Calculated properties

[DFT-r2SCAN] tetragonal ordered Li0.25Na0.75I (I-42m, tetragonal): mean electronic dielectric constant ε_∞ = 2.622, static refractive index n(0) averaged over directions = 1.619, birefringence Δn (n_e − n_o) = -0.002
[DFT-PBEsol] rhombohedral RbSe3Br (R3m, rhombohedral) (remark: doubtful): mean electronic dielectric constant ε_∞ = 5.503, static refractive index n(0) averaged over directions = 2.346
[DFT-r2SCAN] triclinic ordered In0.5Al0.25Ga0.25Se (P1, triclinic): mean electronic dielectric constant ε_∞ = 8.450, static refractive index n(0) averaged over directions = 2.907
[DFT-r2SCAN] tetragonal Cu2CdTiS4 (I-42m, tetragonal), -0.5% uniaxial strain along [100] (remark: doubtful): mean electronic dielectric constant ε_∞ = 9.590, static refractive index n(0) averaged over directions = 3.097
[DFT-PBEsol] monoclinic CaSb2S3O (Cm, monoclinic), on the lattice of CaIn2S3O (remark: doubtful): mean electronic dielectric constant ε_∞ = 10.13, static refractive index n(0) averaged over directions = 3.183
[DFT-PBEsol] tetragonal Sr2MgBN3 (P4/mmm, tetragonal) (remark: doubtful): mean electronic dielectric constant ε_∞ = 6.870, static refractive index n(0) averaged over directions = 2.621
[DFT-r2SCAN] monoclinic ordered In0.5Ga1.5SSe2 (Cm, monoclinic): mean electronic dielectric constant ε_∞ = 5.070, static refractive index n(0) averaged over directions = 2.252
[DFT-PBEsol] tetragonal AgCd2AlSe4 (I-4, tetragonal), at 2 GPa (remark: doubtful): mean electronic dielectric constant ε_∞ = 7.755, static refractive index n(0) averaged over directions = 2.785
[DFT-PBEsol] tetragonal Ag2SbAlS4 (I-4, tetragonal): mean electronic dielectric constant ε_∞ = 8.489, static refractive index n(0) averaged over directions = 2.914
[r2SCAN+D3(BJ)] monoclinic BeZn5SSe5 (Pm, monoclinic): mean electronic dielectric constant ε_∞ = 6.103, static refractive index n(0) averaged over directions = 2.470
[DFT-PBEsol] tetragonal AgAlTe2 (silver aluminum telluride) (I-42d, tetragonal), -0.8% uniaxial strain along [110] (remark: doubtful): mean electronic dielectric constant ε_∞ = 9.135, static refractive index n(0) averaged over directions = 3.022
[DFT-r2SCAN] Sc2WN4 (Fddd) (remark: doubtful): mean electronic dielectric constant ε_∞ = 7.322, static refractive index n(0) averaged over directions = 2.706
[DFT-r2SCAN] triclinic ordered SrInAlTe2.5Se1.5 (P1, triclinic): mean electronic dielectric constant ε_∞ = 6.551, static refractive index n(0) averaged over directions = 2.559
[HLE16] tetragonal ordered CsO4I0.5Br0.5 (I-4m2, tetragonal): mean electronic dielectric constant ε_∞ = 2.170, static refractive index n(0) averaged over directions = 1.473, birefringence Δn (n_e − n_o) = -0.011
[DFT-PBEsol] monoclinic ordered Al0.25Ga0.75P0.5Sb0.5 (C2, monoclinic), -3% biaxial strain in the (100) plane, other dimensions held (remark: doubtful): mean electronic dielectric constant ε_∞ = 12.65, static refractive index n(0) averaged over directions = 3.557
[DFT-PBEsol] tetragonal NaCuC2 (P4/mmm, tetragonal), +0.5% uniaxial strain along [100] (remark: doubtful): mean electronic dielectric constant ε_∞ = 4.872, static refractive index n(0) averaged over directions = 2.207
[r2SCAN+D3(BJ)] SrCdNBr (R-3m): mean electronic dielectric constant ε_∞ = 5.754, static refractive index n(0) averaged over directions = 2.399
[DFT-PBEsol] PoAl2S4 (I4/m): mean electronic dielectric constant ε_∞ = 7.078, static refractive index n(0) averaged over directions = 2.660, birefringence Δn (n_e − n_o) = -0.477
[DFT-r2SCAN] orthorhombic BaScAgSe3 (Cmcm, orthorhombic): mean electronic dielectric constant ε_∞ = 7.462, static refractive index n(0) averaged over directions = 2.732
[DFT-r2SCAN] monoclinic ordered Na2CdSTe0.5Se0.5 (Cm, monoclinic): mean electronic dielectric constant ε_∞ = 5.105, static refractive index n(0) averaged over directions = 2.260
[SG4] tetragonal LaCdO2Br (I4mm, tetragonal) (remark: doubtful): mean electronic dielectric constant ε_∞ = 4.517, static refractive index n(0) averaged over directions = 2.125
[DFT-r2SCAN] rhombohedral K3RbZnAs2 (R3m, rhombohedral) (remark: doubtful): mean electronic dielectric constant ε_∞ = 4.528, static refractive index n(0) averaged over directions = 2.128
[r2SCAN+D3(BJ)-ATM] monoclinic Na2H2Cl3F (Pm, monoclinic): mean electronic dielectric constant ε_∞ = 2.289, static refractive index n(0) averaged over directions = 1.513
[DFT-PBEsol] cubic Ag3TlTiS4 (P-43m, cubic): mean electronic dielectric constant ε_∞ = 6.687, static refractive index n(0) averaged over directions = 2.586, birefringence Δn (n_e − n_o) = 0.000